At the DFT-HSE06 level, the Mn(Hf) defect in scheelite-type hafnium germanate (on 1 of 4 sublattice sites) shows a calculated largest eigenvalue gap in the neighborhood of the Fermi level of 2.341 eV, a calculated energy of the lowest unoccupied state relative to the highest occupied state of 2.341 eV, a net spin magnetization integrated over the cell of 3 μ_B and a largest single-site spin moment (m_max) of 2.926 μ_B.
According to DFT-HSE06, the P(O) defect (5-fold site) in O4 Sr2 Zr1 (Pbam) (on 1 of 16 sublattice sites) has a calculated largest eigenvalue gap in the neighborhood of the Fermi level of 1.537 eV, a calculated energy of the lowest unoccupied state relative to the highest occupied state of 1.537 eV, a net spin magnetization integrated over the cell of 1 μ_B and a largest single-site spin moment (m_max) of 0.555 μ_B.
According to DFT-PBEsol, a neutral Zn vacancy (site 3 of 4) in Be2Zn4SeTe5 (Cm) (36-atom cell) has a calculated largest eigenvalue gap in the neighborhood of the Fermi level of 1.390 eV and a calculated energy of the lowest unoccupied state relative to the highest occupied state of 0.000 eV.
According to DFT-HSE06, In substituting for Bi in LaCu2BiO2Se2 (P4mm) (1 in 4) has a calculated largest eigenvalue gap in the neighborhood of the Fermi level of 1.029 eV and a calculated energy of the lowest unoccupied state relative to the highest occupied state of 1.029 eV.
According to MN15, the Vac(Se)⁰ defect in S2 Se1 Te1 Zn4 (Pmm2) (32-atom simulation cell) has a calculated largest eigenvalue gap in the neighborhood of the Fermi level of 3.291 eV and a calculated energy of the lowest unoccupied state relative to the highest occupied state of 3.291 eV.
According to HSE06+D3(BJ), the Br(S) defect in Hf1 S1 Te1 (P2_1/m) (on 1 of 8 sublattice sites) has a calculated largest eigenvalue gap in the neighborhood of the Fermi level of 0.372 eV and a calculated energy of the lowest unoccupied state relative to the highest occupied state of 0.000 eV.
According to GW (G₀W₀@HSE06), the Ta(Nb) defect in Ba4 Nb2 O9 (P6_3/m) (on 1 of 4 sublattice sites) has a calculated largest eigenvalue gap in the neighborhood of the Fermi level of 5.899 eV and a calculated energy of the lowest unoccupied state relative to the highest occupied state of 5.899 eV.
According to HSE06+D3(BJ), I (C2) has a calculated largest eigenvalue gap in the neighborhood of the Fermi level of 1.659 eV and a calculated energy of the lowest unoccupied state relative to the highest occupied state of 1.659 eV. Experiment gives I2 (orthorhombic) a band gap of 1.3 eV (approximate value).